| crystal | system | functional | remark | result |
|---|---|---|---|---|
| a-Al<sub>2</sub>O<sub>3</sub> with an OH site density of 7.2 sites/nm² | reaction MoF6 → MoF5* + F* at a full inhibitor layer of butylphosphonic acid (bound by BuPO3H2 + OH* → PC4H10O3* + H2O; 5.4 per nm²), less one molecule per cell,, 1.11 nm² supercell, gas pressure 10 Pa | transition-state theory on rev-vdW-DF2//r2SCAN+rVV10 | not checked against measurements; a higher saddle may lie on the way; an unconfirmed saddle; one patch of a glass that a learned potential made; the product can fall back, so it assumes a further step that takes 1 s; the reference layer relaxed to a lower form; the slab has a lower form; with estimated vibrations | log10(net TOF / s⁻¹) at 250 °C, without competing reactions -7.9; log10(net TOF / s⁻¹) at 400 °C, without competing reactions -7.3; log10(net TOF / s⁻¹) at 550 °C, without competing reactions -8.2 |
| a-SiO<sub>2</sub> with an OH site density of 4.1 sites/nm² | reaction O-H* + Hf(OtBu)4 → O-Hf(OtBu)3* + tBuOH (Hf(OtBu)4 = tetrakis(tert-butoxo)hafnium) at a full inhibitor layer of butylphosphonic acid (bound by BuPO3H2 + OH* → PC4H10O3* + H2O; 3.4 per nm²), 1.45 nm² supercell, gas pressure 10 Pa | transition-state theory on HSE06-D3(BJ)//r2SCAN+rVV10 | not checked against measurements; crowded by its periodic images; from a constrained structure, not a true saddle; one patch of a glass that a learned potential made; other bonds change too; the final products' energy is unknown; the slab has a lower form; with estimated vibrations | log10(net TOF / s⁻¹) at 150 °C, without competing reactions -85.0; log10(net TOF / s⁻¹) at 250 °C, without competing reactions -70.4; log10(net TOF / s⁻¹) at 350 °C, without competing reactions -60.4 |
| amorphous Si3N4 with 4.3 NH2 and 4.3 NH per nm² | reaction N-H* + Ru(tmm)(CO)3 → N-Ru(CO)3(tmm·H)* (Ru(tmm)(CO)3 = tricarbonyl(trimethylenemethane)ruthenium) at a full inhibitor layer of trichloro(propyl)silane (bound by Si(nPr)Cl3 + H* → SiC3H7Cl2* + HCl; 2.6 per nm²), 1.16 nm² cell, gas at 10 Pa | transition-state theory on optB88-vdW//r2SCAN+rVV10 | not checked against measurements; a higher saddle may lie on the way; from a constrained structure, not a true saddle; its edge-sharing tetrahedra may be unusually reactive; one patch of a glass that a learned potential made; the product can fall back, so it assumes a further step that takes 1 s; the slab has a lower form; with estimated vibrations | log10(net TOF / s⁻¹) at 150 °C, without competing reactions -36.7; log10(net TOF / s⁻¹) at 250 °C, without competing reactions -32.3; log10(net TOF / s⁻¹) at 350 °C, without competing reactions -29.2 |
| clean W(110) | reaction Hacac → C5H7O2* + H* (by C-H scission; Hacac = acetylacetone (enol)), 1.13 nm² supercell, gas pressure 10 Pa | transition-state theory on rev-vdW-DF2//r2SCAN+rVV10 | this method missed its lab check on sticking probabilities | log10(net TOF / s⁻¹) at 150 °C, without competing reactions 4.4; log10(net TOF / s⁻¹) at 250 °C, without competing reactions 4.4; log10(net TOF / s⁻¹) at 350 °C, without competing reactions 4.3; log10(net TOF / s⁻¹) at 450 °C, without competing reactions 4.3 |
| clean Ru(0001) | reaction Ru(tmm)(CO)3 → Ru(tmm)(CO)2* + CO* (Ru(tmm)(CO)3 = tricarbonyl(trimethylenemethane)ruthenium) at a full inhibitor layer of bis(dimethylamino)dimethylsilane (bound by SiMe2(NMe2)2 → SiC6H17N2* + ½ H2; 1.9 per nm²), less one molecule per cell,, 1.57 nm² supercell, gas pressure 10 Pa | transition-state theory on rev-vdW-DF2//r2SCAN+rVV10 | not checked against measurements; from a constrained structure, not a true saddle; the product can fall back, so it assumes a further step that takes 1 s; with estimated vibrations | log10(net TOF / s⁻¹) at 150 °C, without competing reactions 1.9; log10(net TOF / s⁻¹) at 250 °C, without competing reactions 1.5; log10(net TOF / s⁻¹) at 350 °C, without competing reactions 1.3 |
| clean Cu(111) | reaction Hf(NMe2)4 → Hf(NMe2)3* + NMe2* (Hf(NMe2)4 = tetrakis(dimethylamido)hafnium) at a full inhibitor layer of pyrrole (bound by pyrrole → C4H4N* + ½ H2; 4.0 per nm²), less one molecule per cell,, 1.48 nm² supercell, gas pressure 10 Pa | transition-state theory on rev-vdW-DF2//r2SCAN+rVV10 | not checked against measurements; from a constrained structure, not a true saddle; the inhibitors move aside, over an unknown barrier; the product can fall back, so it assumes a further step that takes 1 s; with estimated vibrations | log10(net TOF / s⁻¹) at 150 °C, without competing reactions -6.0; log10(net TOF / s⁻¹) at 250 °C, without competing reactions -8.4; log10(net TOF / s⁻¹) at 350 °C, without competing reactions -10.0 |
| a-HfO<sub>2</sub> with an OH site density of 6.7 sites/nm² | reaction [C4H12NSi]* + Ru(tmm)(CO)3 → [C4H12NSi]Ru(tmm)(CO)2* + CO (Ru(tmm)(CO)3 = tricarbonyl(trimethylenemethane)ruthenium) at a full inhibitor layer of bis(dimethylamino)dimethylsilane (bound by SiMe2(NMe2)2 + H* → SiC4H12N* + C2H7N; 1.7 per nm²), less one molecule per cell,, 1.19 nm² supercell, gas pressure 10 Pa | transition-state theory on r2SCAN+rVV10 | not checked against measurements; an unconfirmed saddle; one patch of a glass that a learned potential made; with estimated vibrations | log10(net TOF / s⁻¹) at 150 °C, without competing reactions -19.7; log10(net TOF / s⁻¹) at 250 °C, without competing reactions -16.0; log10(net TOF / s⁻¹) at 350 °C, without competing reactions -13.4 |
| clean TiN(100) | reaction Mo(C6H6)2 → C12H11Mo* + H* (by C-H scission, on the surface's metal atoms) at a full inhibitor layer of butanethiol (bound by BuSH → C4H9S* + ½ H2; 5.6 per nm²), less one molecule per cell,, 1.78 nm² supercell, gas pressure 10 Pa | transition-state theory on rev-vdW-DF2//r2SCAN+rVV10 | not checked against measurements; a spectator ligand has slipped on or left its metal; a structure isn't fully relaxed; assumes that the H is carried off; no saddle was found; other bonds change too; the inhibitors move aside, over an unknown barrier; the products lie above the transition state; the reference layer relaxed to a lower form; with estimated vibrations | log10(net TOF / s⁻¹) at 150 °C, without competing reactions -38.3; log10(net TOF / s⁻¹) at 250 °C, without competing reactions -31.0; log10(net TOF / s⁻¹) at 350 °C, without competing reactions -26.0 |